{"formula": "tetragonal InNaSe4Sn", "sg": "#82", "xc": "r2SCAN+rVV10", "calculated least direct gap [eV]": 1.95, "calculated band gap with spin-orbit coupling [eV]": 1.88}
{"formula": "ZrCu2", "sg": "P6/mmm", "xc": "r2SCAN", "plasma frequency [eV]": 4.36, "rms Fermi velocity [×10⁵ m/s]": 5.11, "resistivity times mean free path [×10⁻¹⁶ Ω m²]": 13.9, "lowest plasma frequency [eV]": 4.17, "highest plasma frequency [eV]": 4.71, "resistivity times mean free path along best axis [×10⁻¹⁶ Ω m²]": 12.0}
{"formula": "orthorhombic lead bismuth oxybromide (PbBiO2Br)", "sg": "#63", "xc": "r2SCAN", "energy above hull [meV/atom]": 0.0, "cohesive energy [eV/atom]": 3.76, "density [g/cm³]": 8.39, "formation energy with spin-orbit coupling [eV/atom]": -1.194}
{"formula": "monoclinic CsRh5Te8", "sg": "#12", "xc": "r2SCAN+rVV10", "calculated band gap with spin-orbit coupling [eV]": 0.00}